TiN(111) bearing a full monolayer of O on the next N sites, one third of them capped with H, vs. amorphous SiO₂ at 4.1 OH/nm², initial uptake of tetrakis(dimethylamido)molybdenum with no inhibitor, P_prec = 10 Pa by transition-state theory on r²SCAN+rVV10 (no better than guessing on published processes) (remark: this method missed its lab check on sticking probabilities; first steps on ideal surfaces, not a film's selectivity; one patch of a glass that a learned potential made; the slab has a lower form; this approach missed its lab check on selectivity; uptake on SiO2 may be too high; uptake on oxidised TiN is rough) -> base-10 logarithm of the oxidized-TiN-to-SiO₂ uptake rate ratio at 150 °C 0.0, base-10 logarithm of the oxidized-TiN-to-SiO₂ uptake rate ratio at 250 °C 0.0, base-10 logarithm of the oxidized-TiN-to-SiO₂ uptake rate ratio at 350 °C -0.6